1. Nb4SnC2P (space group P-6m2): PET-MAD-S 1.6 (machine-learned potential) (remark: without LO-TO splitting) top optical phonon 548 cm⁻¹